According to HSE06 hybrid DFT, MgZr₂Ti (P4/mmm, no. 123) (remark: doubtful: it includes the strain energy of another functional's geometry) has a formation energy per atom of 0.01 eV per atom.
According to DFT-LDA, Ag₂CaSrCl₆ (R3, no. 146) has a formation energy per atom of -1.77 eV per atom.
At the optB88-vdW level, NaLiSrBr₄ (Cm, no. 8) shows a formation energy per atom of -2.16 eV per atom.
According to DFT (PBEsol), La₂ZnCd₃ (P6̄m2, no. 187) has a formation energy per atom of -0.35 eV per atom.
At the BEEF-vdW level, Hf₂Zr₃TaCu₂ (I4mm, no. 107) shows a formation energy per atom of -0.02 eV per atom.
At the optB88-vdW level, SrPdPt₂O₆ (Cmmm, no. 65) shows a formation energy per atom of -1.29 eV per atom.
At the MACE-MPA-0 (machine-learned potential) level, Al₄NP₃ (P3m1, no. 156) shows a formation energy per atom of -0.64 eV per atom.
At the HSE06 hybrid DFT level, Cu₂CaGeSe₄ (I4̄2m, no. 121) shows a formation energy per atom of -0.77 eV per atom.
At the MACE-MPA-0 (machine-learned potential) level, YSi₂Ge₂ (P3̄m1, no. 164) shows a formation energy per atom of -0.15 eV per atom.
According to DFT (PBEsol), LuSc₃O₆ (R3̄, no. 148) has a formation energy per atom of -3.55 eV per atom.
According to DFT (PBEsol), CaAlSbO (P6₃mc, no. 186) has a formation energy per atom of -1.64 eV per atom.
According to HSE06 hybrid DFT, In₂ZnSiTe₄ (I4̄2m, no. 121) has a formation energy per atom of -0.28 eV per atom.
At the SevenNet-0 (machine-learned potential) level, Al₃PAsSb (Cm, no. 8) shows a formation energy per atom of -0.40 eV per atom.
At the DFT-LDA level, CuSnO₂ (P6₃/mmc, no. 194) (remark: doubtful) shows a formation energy per atom of -0.81 eV per atom.
According to r2SCAN meta-GGA, Ti₂IrB₂ (P4/mbm, no. 127) has a formation energy per atom of -1.03 eV per atom.
At the TPSS level, Ba₂YS₃ (P3̄m1, no. 164) (remark: doubtful: it includes the strain energy of another functional's geometry) shows a formation energy per atom of -2.15 eV per atom.
According to DFT (PBEsol), Co6Zn3Si2Ge (Cmmm) (remark: doubtful: it relaxed to a cell whose proportions differ from the given one's by over 8%) has a formation energy per atom of -0.34 eV per atom.
At the AM05 level, Pt₄Pd₆LiAu (I4/mmm, no. 139) (remark: doubtful: it includes the strain energy of another functional's geometry) shows a formation energy per atom of -0.12 eV per atom.
At the r2SCAN meta-GGA level, SrP (C2/m) shows a formation energy per atom of -1.05 eV per atom.
According to HSE06 hybrid DFT, Cu₃AuAl₄ (P4/mmm, no. 123) (remark: doubtful: it includes the strain energy of another functional's geometry) has a formation energy per atom of -0.16 eV per atom.
According to DFT (PBEsol), ZrGe (zirconium monogermanide) (Pnma, no. 62) has a formation energy per atom of -0.91 eV per atom.
According to HSE06 hybrid DFT, CdHgZn₂Te₄ (Cm, no. 8) has a formation energy per atom of -0.52 eV per atom.
At the DFT (PBEsol) level, Ca₄Ga₆O₁₃ (I4̄3m, no. 217) shows a formation energy per atom of -2.32 eV per atom.
According to vdW-DF-cx, CuHgGaTe₃ (Cm, no. 8) has a formation energy per atom of -0.14 eV per atom.
At the MACE-MPA-0 (machine-learned potential) level, CsMgZn₃P₃ (Pmm2, no. 25) shows a formation energy per atom of -0.40 eV per atom.
According to MACE-MPA-0 (machine-learned potential), NbPt6Ga (P4/mmm) has a formation energy per atom of -0.58 eV per atom.
According to rVV10, Ga₂SeS (C2/m, no. 12) has a formation energy per atom of -0.64 eV per atom.
At the HSE06 hybrid DFT level, CaAl₄ (I4/mmm, no. 139) shows a formation energy per atom of -0.21 eV per atom.
According to r2SCAN meta-GGA, RbVTe₃ (C222₁, no. 20) has a formation energy per atom of -0.65 eV per atom.
At the HSE06 hybrid DFT level, SrSn₂Se₃ (P3̄m1, no. 164) (remark: doubtful: it includes the strain energy of another functional's geometry) shows a formation energy per atom of -0.98 eV per atom.
According to rev-vdW-DF2, Ag₂GeSSe₂ (Cmc2₁, no. 36) (remark: doubtful: it includes the strain energy of another functional's geometry) has a formation energy per atom of -0.18 eV per atom.
At the MS0 level, Ta₃Mo₂WB₆ (C2, no. 5) shows a formation energy per atom of -0.55 eV per atom.